{"formula": "NiSi(010) slab with one Sb atom substituted at the Ni site 3.3 Å below its Ni/Si-terminated surface", "case": "indexed with b < a < c", "xc": "rev-vdW-DF2", "remark": "metastable, as a structure with a displaced host atom lies over 1 eV lower", "perpendicular height of antimony measured from the outermost atoms of the clean surface [Å]": -3.11, "Δr(Sb) relative to the lattice site [Å]": 0.23, "minimum Sb–Si interatomic distance [Å]": 2.58, "minimum Sb–Ni interatomic distance [Å]": 2.63, "QTAIM charge of Sb [e]": 0.08, "maximum host-atom displacement [Å]": 0.58}
{"formula": "substitutional Sb at a site 2.5 Å below the Mo(111) surface", "xc": "rev-vdW-DF2", "perpendicular height of antimony measured from the outermost atoms of the clean surface [Å]": -2.46, "Δr(Sb) relative to the lattice site [Å]": 0.01, "minimum Sb–Mo interatomic distance [Å]": 2.66, "QTAIM charge of Sb [e]": -0.23, "maximum host-atom displacement [Å]": 0.19}
{"formula": "Si-terminated (021) surface of C49-TiSi₂ containing one Sb-on-Ti point defect at a depth of 4.5 Å", "case": "a < c < b setting", "xc": "rev-vdW-DF2", "remark": "the real surface would probably be partly covered by its own adatoms; metastable, as a structure with a displaced host atom lies over 1 eV lower", "perpendicular height of antimony measured from the outermost atoms of the clean surface [Å]": -3.71, "Δr(Sb) relative to the lattice site [Å]": 0.77, "minimum Sb–Si interatomic distance [Å]": 2.60, "minimum Sb–Ti interatomic distance [Å]": 3.10, "QTAIM charge of Sb [e]": 0.11, "maximum host-atom displacement [Å]": 0.88}